Computed values

Compound & Space group & Case & Method & Remark & Result \\
\hline
Ti10CuSb5 & C2 & neutral O interstitial, 32-atom cell & optPBE-vdW & - & density of states within about 0.4 eV of the Fermi energy 0.899 states/eV per atom \\
NbSi2C3 & Imm2 & (100) surface, 9.4 Å film & HSEsol & - & workfunction 4.18 eV \\
AlAsO4 & Cmmm & (100) surface, 9.0 Å film & r2SCAN & - & workfunction 7.79 eV \\
InAl4N5 & Imm2 & neutral Al vacancy (site 1 of 2), 50-atom cell & r2SCAN & - & net spin magnetisation per cell 3 μB; maximum atom-resolved spin moment 0.543 μB \\
Pb₅Se₂Te₃ & I4/mmm & (100) facet, film thickness 6.7 Å & mBEEF & - & workfunction 4.42 eV \\
titanium chromium telluride (TiCr₃Te₈) & R-3m & two-dimensional structure, 2-layer & rev-vdW-DF2 & doubtful & energy of cleavage 0.40 J m-2 \\
LaRu & P63/mmc & neutral O interstitial, 32-atom cell & HSE06 & doubtful & density of states within about 0.4 eV of the Fermi energy 0.364 states/eV per atom \\
Ta2GaC MAX phase & P63/mmc & Bi substituting for Ta, 1 in 16 & HSE06 & - & density of states within about 0.4 eV of the Fermi energy 0.281 states/eV per atom \\